Calculated properties

Within HSEsol, Sr$_2$ScO$_2$(BO$_3$) [Ima2] is found to have a calculated band gap of 5.80 eV.

Within DFT-r2SCAN, Mn$_8$Co$_{13}$Sb$_8$ [F$\bar{4}$3m] is found to have a calculated band gap of 0.00 eV.

NaYGaSbO6 [Pc] was studied in DFT-HSE06, where its calculated band gap equals 4.41 eV.

Within DFT-HSE06, InNbO$_3$ [R$\bar{3}$] is found to have a calculated band gap of 1.09 eV.

Within DFT-HSE06, chalcopyrite BeSnP$_2$ is found to have a calculated band gap of 1.63 eV.

Within DD-RSH-CAM with spin-orbit coupling, BaWS$_4$ [P2$_1$/c] is found to have a calculated band gap of 3.21 eV.

Within DFT-HSE06, Na$_4$Cu$_2$Te$_2$S [Cmcm] is found to have a calculated band gap of 2.97 eV.

Within DFT-HSE06, ThPd7Ca8F48 [R-3, no. 148] is found to have a calculated band gap of 4.16 eV.

Sr$_{16}$Ti$_{15}$PoO$_{48}$ [R$\bar{3}$] (start: r²SCAN) was studied in GW (G0W0@r2SCAN), where its calculated band gap equals 2.87 eV.

Within QSGW, Na$_2$PtSe$_2$ [Cmc2$_1$] is found to have a calculated band gap of 2.61 eV.

Within r2SCANh, Sr$_2$PaN$_3$ [C2/m] is found to have a calculated band gap of 2.31 eV.

Cu$_{16}$CdBe$_7$SnSi$_7$Te$_{32}$ [P$\bar{4}$2m] was studied in HSEsol, where its calculated band gap equals 0.76 eV.